Simulation summary

compound  symmetry  functional  remark  result  expt.
film of amorphous GeSiO4 on GaN  -  DFT-r2SCAN  a learned potential made the glass  density of the dielectric 3.00 g cm⁻³; electronic contribution to the insulator's dielectric constant 2.36  -
Tl(10-10)/single-layer SnSe junction  -  r2SCAN+rVV10  -  ideal work of separation (unrelaxed) 0.489 J m⁻²; monolayer–substrate separation 2.92 Å; WF of the contact 3.65 eV; VL shift on addition of the two-dimensional layer 0.212 eV  -
cubic BaF2(110)/orthorhombic LaYO3(100) junction, coincidence cell 2  -  r2SCAN+rVV10  -  W_sep 0.816 J m⁻²; minimum interfacial distance 2.29 Å; interface dipole potential step ΔV -2.61 eV  -
InAs–AlSb heterointerface, (110) orientation, at the in-plane lattice constant of In0.75Ga0.25As  -  HSE06 + SOC  -  conduction band discontinuity ΔEc (positive if higher in AlSb) 0.934 eV; valence band discontinuity ΔEv (positive if higher in InAs) -0.330 eV; calculated bandgap of InAs 0.362 eV; calculated bandgap of AlSb 0.966 eV  the interface of AlSb with InAs: conduction band offset = 1.35 eV (AlSb's edge is the higher, 300 K), valence band offset = 0.18 eV (in size, film, strained InAs grown on AlSb, X-ray photoemission spectroscopy)
cubic GaN(110) with a hexagonal Ru(0001) overlayer  -  r2SCAN+rVV10 with HSE06 band edges  this method failed a lab check: a barrier's change between two metals on one substrate  ΦBn 0.975 eV; ΦBp 2.03 eV  Ru on GaN: Schottky barrier for electrons = 1.04 eV (n-type, Pt/Ru bilayer contact, C-V)
cubic RbF(100)/orthorhombic SrBi2Ta2O9(100) junction  -  r2SCAN+rVV10  -  minimum interfacial distance 2.29 Å  -
TiSi2(010) (Cmcm)/cubic KZnF3(100) junction  -  r2SCAN+rVV10  this method failed a lab check: work of separation  W_sep 1.39 J m⁻²  -
P6/mmm LaZn5(0001) on P-3m1 CaI2(0001)  -  r2SCAN+rVV10  -  minimum interfacial distance 3.65 Å; interface dipole potential step ΔV 0.448 eV  -
tetragonal CuAlSe2(101)/hexagonal CuScO2(11-22) junction  -  r2SCAN+rVV10  -  W_sep 1.74 J m⁻²; minimum interfacial distance 1.75 Å; interface dipole potential step ΔV 1.37 eV  -
rock-salt MgO(100)/SiC(100) (F-43m) junction, coincidence cell 2  -  r2SCAN+rVV10  -  minimum interfacial distance 1.75 Å; interface dipole potential step ΔV -3.52 eV  -
Fm-3m BaF2(111) on P63mc CdS(0001)A, fit 2  -  r2SCAN+rVV10  -  W_sep 0.604 J m⁻²; minimum interfacial distance 2.37 Å; interface dipole potential step ΔV -0.810 eV  -
BiMg2InO6  R3  HSE06 with spin-orbit coupling where it matters, at 300 K  -  m*_DOS,e (HSE06) 0.35 mₑ  -
rhombohedral PtTe(0001)/hexagonal BN(0001) junction  -  r2SCAN+rVV10  -  minimum interfacial distance 3.59 Å; interface dipole potential step ΔV 0.268 eV  -
WC-type MoP(10-10)/tetragonal BaHI(001) junction  -  r2SCAN+rVV10  this method failed a lab check: work of separation  W_sep 0.263 J m⁻²  -
I4/mcm CuAl2(211) on P3121 AlPO4(10-10), fit 2  -  r2SCAN+rVV10  this method failed a lab check: work of separation  W_sep 0.627 J m⁻²  -
Ca(BF4)2  I41/acd  DFT-HSE06  -  calculated Eg 10.47 eV  -